Calculated properties

CaCr2S4 (P2/m), spins up-up-down; WC; largest spin moment on one atom 2.748 μB; energy relative to the parallel start -1.775 meV per Cr atom
Cr2AgSe4 (Fd-3m), spins up-up-down-down; hybrid DFT (HSE06); largest spin moment on one atom 3.044 μB
rhombohedral TbOF; GAM; largest spin moment on one atom 5.718 μB
MoInF6 (Fm-3m); hybrid DFT (HSE06); largest spin moment on one atom 2.631 μB